Simulation summary

Compound & Symmetry & Functional & Result \\
\hline
cubic BiRhZr & F$\bar{4}$3m & DFT (r2SCAN) & Bi 6p orbital occupancy per atom 3.6; normalized first moment of the occupied Bi 6p projected density of states about the VBM -3.19 eV \\
hexagonal In$_{3}$Pd$_{2}$La$_{3}$ & P$\bar{6}$2m & DFT (r2SCAN) & La 5d orbital occupancy per atom 2.1; occupied La 5d band center relative to the Fermi level -2.10 eV; La 4f orbital occupancy per atom 0.2; occupied La 4f band center relative to the Fermi level -1.59 eV; Pd 4d orbital occupancy per atom 9.2; occupied Pd 4d band center relative to the Fermi level -3.25 eV \\
cubic InZnNiZr & F$\bar{4}$3m & DFT (r2SCAN) & Zr 4d orbital occupancy per atom 3.5; occupied Zr 4d band center relative to the Fermi level -2.72 eV; Ni 3d orbital occupancy per atom 8.9; occupied Ni 3d band center relative to the Fermi level -2.10 eV; Zn 3d orbital occupancy per atom 9.9; occupied Zn 3d band center relative to the Fermi level -8.27 eV \\
MgGaAlTe4 & I-4 & r2SCAN+rVV10 & Ga 4s orbital occupancy per atom 1.1; normalized first moment of the occupied Ga 4s projected density of states about the VBM -6.70 eV; Ga 4p orbital occupancy per atom 1.9; Al 3p orbital occupancy per atom 1.8; Te 5s orbital occupancy per atom 1.7; normalized first moment of the occupied Te 5s projected density of states about the VBM -10.59 eV \\
monoclinic Bi$_{2}$CmTiNbO$_{9}$ & P2$_{1}$ & DFT (r2SCAN) & Cm 5f orbital occupancy per atom 7.1; mean energy of filled Cm 5f states referenced to the top of the valence band -0.80 eV; Ti 3d orbital occupancy per atom 2.0; normalized first moment of the occupied Ti 3d projected density of states about the VBM -3.57 eV; Nb 4d orbital occupancy per atom 2.5; normalized first moment of the occupied Nb 4d projected density of states about the VBM -4.33 eV \\
hexagonal CrNdGe$_{3}$ & P6$_{3}$/mmc & DFT (r2SCAN) & Nd 5d orbital occupancy per atom 2.2; occupied Nd 5d band center relative to the Fermi level -3.70 eV; Cr 3d orbital occupancy per atom 5.2; occupied Cr 3d band center relative to the Fermi level -2.44 eV; Ge 4s orbital occupancy per atom 1.4; occupied Ge 4s band center relative to the Fermi level -9.30 eV \\
triclinic C$_{9}$H$_{7}$BrO$_{2}$ & P1 & r2SCAN+rVV10 & C 2p orbital occupancy per atom 2.7; normalized first moment of the occupied C 2p projected density of states about the VBM -5.13 eV; H 1s orbital occupancy per atom 0.7; normalized first moment of the occupied H 1s projected density of states about the VBM -5.58 eV; O 2p orbital occupancy per atom 4.6; normalized first moment of the occupied O 2p projected density of states about the VBM -3.65 eV \\
monoclinic C$_{5}$H$_{4}$INO & P2$_{1}$/c & r2SCAN+rVV10 & N 2p orbital occupancy per atom 3.5; normalized first moment of the occupied N 2p projected density of states about the VBM -6.10 eV; I 5p orbital occupancy per atom 4.9; normalized first moment of the occupied I 5p projected density of states about the VBM -1.89 eV \\